Calculated properties

compound & space group & case & functional & remark & result \\
\hline
tetragonal Ni$_3$Pt$_2$(110) & I4/mmm & 3.8 Å thick & r2SCAN+rVV10 & - & density of states within about 0.2 eV of the Fermi level 1.273 states/eV per atom; spin polarisation near the Fermi level -60.85 %; largest spin moment on one atom 1.031 μB \\
tetragonal Cu$_5$Pt$_4$ & I4/mmm & - & DFT (PBEsol) & - & density of states within about 0.2 eV of the Fermi level 0.744 states/eV per atom \\
cubic ZnCo$_2$Si & Fm$\bar{3}$m & - & DFT (r2SCAN) & doubtful: the average over energy may be far from the value at the Fermi level itself, and can even change the other way & density of states within about 0.2 eV of the Fermi level 0.595 states/eV per atom \\
hexagonal In$_3$NiRh$_2$Mg$_3$(10$\bar{1}$0) & P$\bar{6}$2m & 13.1 Å thick & DFT (r2SCAN) & doubtful & density of states within about 0.2 eV of the Fermi level 0.463 states/eV per atom \\
W2MoGe2Si4 & I4mm & (110) surface, 6.9 Å film & DFT (PBEsol) & - & density of states within about 0.2 eV of the Fermi level 0.722 states/eV per atom \\
monoclinic Pd$_2$Pt$_3$Fe$_4$ & C2/m & - & vdW-DF-C09 & - & density of states within about 0.2 eV of the Fermi level 0.813 states/eV per atom; spin polarisation near the Fermi level -62.30 %; largest spin moment on one atom 2.978 μB \\
InTeS & Cmcm & (110) surface, 11.3 Å film & mBEEF & - & density of states within about 0.2 eV of the Fermi level 0.221 states/eV per atom \\
trigonal MoTiN$_2$(10$\bar{1}$0) & P$\bar{3}$m1 & 7.4 Å thick & DFT (LDA) & - & density of states within about 0.2 eV of the Fermi level 0.567 states/eV per atom \\
cubic Ru$_6$Nb$_2$B(111) & Fm$\bar{3}$m & 4.5 Å thick & DFT (PBEsol) & - & density of states within about 0.2 eV of the Fermi level 1.415 states/eV per atom \\
PtCuZn3 & C2/c & (001) surface, 8.7 Å film & HISS & doubtful & density of states within about 0.2 eV of the Fermi level 0.284 states/eV per atom \\
Ca3Ag2Zn & P4/mmm & (110) surface, 10.2 Å film & hybrid DFT (HSE06) & - & density of states within about 0.2 eV of the Fermi level 0.651 states/eV per atom \\
tetragonal NbTi$_2$Sb(110) & P4/mmm & 4.9 Å thick & DFT (PBEsol) & - & density of states within about 0.2 eV of the Fermi level 1.131 states/eV per atom \\
cubic GaNi$_2$Hf(110) & Fm$\bar{3}$m & 8.5 Å thick & DFT (PBEsol) & - & density of states within about 0.2 eV of the Fermi level 0.610 states/eV per atom \\
Zr3Co2PdAl3 & P-62m & - & OFR2 & - & density of states within about 0.2 eV of the Fermi level 0.544 states/eV per atom \\
tetragonal SnGaAg$_2$Ba(100) & P4/nmm & 9.5 Å thick & hybrid DFT (HSE06) & - & density of states within about 0.2 eV of the Fermi level 0.419 states/eV per atom \\
trigonal Ru$_3$Nb$_2$Ti(10$\bar{1}$0) & P$\bar{3}$m1 & 15.2 Å thick & HISS & doubtful: the cells may differ in a second way, such as a distortion that only some of them made, so their differences needn't come from the stated change & density of states within about 0.2 eV of the Fermi level 0.528 states/eV per atom \\
Y$_2$C electride(11$\bar{2}$0) & R$\bar{3}$m & 10.7 Å thick & DFT (r2SCAN) & - & density of states within about 0.2 eV of the Fermi level 0.818 states/eV per atom \\
V2Pt & Fmmm & - & LDA (VWN) & - & density of states within about 0.2 eV of the Fermi level 1.206 states/eV per atom; mean Fermi velocity 2.874 10⁵ m/s \\
monoclinic Sc$_3$TeSe & P2$_1$/m & - & DFT (LDA) & - & density of states within about 0.2 eV of the Fermi level 0.968 states/eV per atom \\
Ti4N5 & I4/m & (100) surface, 13.2 Å film & DFT (PBEsol) & - & density of states within about 0.2 eV of the Fermi level 0.209 states/eV per atom \\
rhombohedral Ga$_4$InAsSb$_4$ & R3m & - & hybrid DFT (HSE06) & - & density of states within about 0.2 eV of the Fermi level 0.027 states/eV per atom \\
La3Cu2 & I4/mmm & - & OFR2 & - & density of states within about 0.2 eV of the Fermi level 1.131 states/eV per atom \\
tetragonal Ir$_5$VNb$_4$ & P4/mmm & - & rev-vdW-DF2 & - & density of states within about 0.2 eV of the Fermi level 0.910 states/eV per atom \\
BiIrTh & - & slab model of the (110) surface, thickness ~7 Å, La replacing the outermost Th atoms & DFT (r2SCAN) & - & density of states within about 0.2 eV of the Fermi level 0.766 states/eV per atom \\